Computed values

1. clean Y<sub>2</sub>O<sub>3</sub>(111) slab with the bixbyite structure, reaction Y* + SiCl4(g) → [1 Si in Y's place, with 1 Cl adsorbed]* + YCl3(g) at a top Y atom (originally bonded to 5 O), 1.94 nm^2 surface supercell: rev-vdW-DF2//r2SCAN+rVV10 (remark: not checked against measurements) ΔE<sub>conv</sub> -1.63 eV
2. aqueous cleavage of the Zn-O bond of Zn(OH)(H2O)2-OGa(OH)2(H2O) (a cluster model of an oxide of In, Ga, Zn or Sn, such as IGZO or ITO) by H2O2 (keeping its O-O bond), 3 extra explicit H2O, [etchant] = 1 M, incoming ligand coordinates to the metal first: r2SCAN-D4/SMD//B3LYP-D4 (remark: this method missed its lab check; includes the metal's uptake of water; the metal may hold too few waters; forms with a further bridge, which can be much lower, were left out) free energy of the pre-reaction complex with respect to the isolated reactants at 25 °C -12.9 kJ/mol, Gibbs free energy of the first transition state (Zn-O bond formation and 2 H transfers) relative to the separated reactants at 25 °C -6.6 kJ/mol, relative Gibbs energy ΔG of the intermediate (bond uncleaved, incoming non-water group bound to the metal, 25 °C, separated reactants as zero) -14.7 kJ/mol, Gibbs energy at 25 °C of the second transition state, where the zinc–oxygen bond breaks, referenced to infinitely separated reactants 1.3 kJ/mol, G<sub>rel</sub> of the product complex (25 °C, reference: infinitely separated reactants) -0.4 kJ/mol